Calculations on MoTiS4 (space group P-6m2) (-0.5% axial strain in the [1-100] direction) with rev-vdW-DF2 yield a mean lateral strain ε_lat of 0.107 %.

Calculations on Ta2Si3C5 (space group P3m1) (+1.5% axial strain in the [0001] direction) with PBE yield a mean lateral strain ε_lat of -0.347 %.

Calculations on Ca3Cu2O4Cl2 (space group I4/mmm) (-1.2% uniaxial strain along [001]) with r²SCAN yield a mean lateral strain ε_lat of 0.123 %.

Calculations on Li7TaO6 (space group R3) (-0.75% uniaxial strain along [1-100]) with PBEsol yield a mean lateral strain ε_lat of 0.209 %.